With N12, we obtain for Ni2Si3 (P-4c2) an average DOS within approximately ±0.4 eV of the Fermi level of 0.393 states/eV per atom.

With GGA-PBEsol, we obtain for MnFe3Co3 (Fmm2) (+2.4% uniaxial strain along [010]) a magnetic moment of 1.99 Bohr magnetons per atom.

With HSE06, we obtain for Cs3Rb2CuBiSb (R3m) (under an applied pressure of 4 GPa) a calculated minimum vertical band gap of 1.969 eV and a harmonic mean of the directional hole effective masses of 0.948 m₀.

Calculations on Pb3SnSe2Te2 (P4mm) with r²SCAN yield a cell length a of 4.489 Å, a unit-cell parameter c of 12.74 Å, a crystal density of 7.456 g/cm3 and a nearest-neighbor distance averaged over all atoms of 3.002 Å.

Calculations on Sb3AsTe3 (R-3m) with r2SCAN+D3(BJ) (remark: doubtful) yield an average DOS within approximately ±0.4 eV of the Fermi level of 0.209 states/eV per atom.

Calculations on Zr2MnIr2CuAl2 (P-4m2) (ordered, space group P-4m2, 33% unlike pairs) with PET-OMat-S (machine-learned potential) yield an average volume per atom of 15.3 Å^3/atom.

Calculations on Au2Ag2Ga (P4/mbm) (-2% uniaxial strain along [110]) with r2SCAN+rVV10 yield an average DOS within approximately ±0.2 eV of the Fermi level of 0.299 states/eV per atom.

Calculations on PdSn6 (P4/mmm) with SevenNet-l3i5 (machine-learned potential) (remark: doubtful: it relaxed to a cell whose proportions differ from the given one's by over 8%) yield a bulk modulus of 53 GPa.

Calculations on Ti3MoPd2 (P-3m1) with BEEF-vdW yield an average DOS within approximately ±0.4 eV of the Fermi level of 1.046 states/eV per atom.

Calculations on BaTaO3 (Pm-3m) with SevenNet-l3i5 (machine-learned potential) yield a polycrystalline longitudinal sound velocity of 5.763 km/s, an isotropic aggregate VS of 3.001 km/s and a Debye temperature ΘD from the average sound velocity of 413.9 K.

With LDA, we obtain for ZrNiAuSi2 (I-4m2) an average volume per atom of 14.8 Å^3/atom.

Calculations on MoPt5 (P-62m) with HSE06 yield an average DOS within approximately ±0.2 eV of the Fermi level of 0.838 states/eV per atom.

With LDA, we obtain for GeTe (Pmma) an average DOS within approximately ±0.2 eV of the Fermi level of 0.251 states/eV per atom and an avg. Fermi velocity vF of 4.045 10⁵ m/s.

Calculations on Ti2NiAl3 (R-3m) with GGA-PBEsol yield a lowest optical phonon frequency at Γ (imaginary shown as negative) of 114.3 cm-1.

With SG4, we obtain for TaCu6Al5 (Cmmm) a formation enthalpy of -0.13 eV atom⁻¹.

With SevenNet-l3i5+D3(BJ) (machine-learned potential), we obtain for Sr2Sc2O5 (P4/mmm) a lowest optical phonon frequency at Γ (imaginary shown as negative) of 13.16 cm-1.